Q: What does HSE06 give for HgGa2S2Se2 in C2 ([100], [010] shear strain component = +3%)?
A: The computed E_g is 2.14 eV.

Task: estimate the r2SCAN+D3(BJ) result for CsRbN3I in P4212.
Answer: electron band mass 0.72 m0

Q: What does r2SCAN give for SnSi3 in Cm (in the GeSi3 lattice)?
A: The average nearest-neighbor distance is 2.322 Å and the mean bond length between the Sn site and its 4 nearest neighbours is 2.481 Å.

Q: What does LDA give for ScGaAlN3 in Imm2?
A: The hole conductivity effective mass (directional harmonic mean) is 0.538 m0, the Hill shear modulus is 143.9 GPa, the modulus of elasticity (Hill average) is 359.6 GPa, the VRH Poisson's ratio is 0.249 and the longitudinal sound velocity v_l (polycrystalline) is 8.968 km s⁻¹.

Task: estimate the LDA result for L1₂-ordered Pt3Ag (under uniaxial strain of -0.8% in the [001] direction).
Answer: mean carrier speed at the Fermi energy 4.459 10⁵ m/s, ΔE vs. the undeformed cell 0.289 meV per atom and uniaxial stress (tension positive) -0.906 GPa

Task: estimate the r2SCAN+rVV10 result for GeClF in Pnma.
Answer: lowest optical-branch frequency at the BZ center (negative for an imaginary mode) -163.9 cm-1

Task: estimate the rVV10 result for ZnGa2PbN4 in Pmm2 (remark: doubtful: it includes the strain energy of another functional's geometry).
Answer: ΔH_f 0.03 eV/atom

Q: What does PBEsol give for Na2ThSb2 in P-3m1?
A: The single-crystal elastic constant C33 is 49.10 GPa, the single-crystal elastic constant C44 is 21.05 GPa, the VRH Poisson's ratio is 0.270, the longitudinal sound velocity v_l (polycrystalline) is 3.381 km s⁻¹, the v_t (polycrystal) is 1.897 km s⁻¹ and the Debye characteristic temperature from elastic data is 200.2 K.

Q: What does mBJ give for Pb3SnSe4 in R-3m (-3% biaxial strain in the (0001) plane) (remark: doubtful: the gap is so narrow that the bands may be crossed or inverted)?
A: The computed E_g is 0.12 eV.

Task: estimate the LAK result for ScCuOTe in P4/nmm.
Answer: computed min. direct gap 1.357 eV

Task: estimate the r2SCAN+rVV10 result for ZrCuGa2 in P4/nmm.
Answer: ΔH_f -0.40 eV/atom

Q: What does r2SCAN give for CaSb2ZrO6 in R3 (remark: doubtful)?
A: The ΔH_f is -2.42 eV/atom.